First-principles data

1. Pb₂HfNbO₆ (lead hafnium niobium oxide) (No. 225): HSE03 density of states within about 0.4 eV of the Fermi energy 0.357 states/eV per atom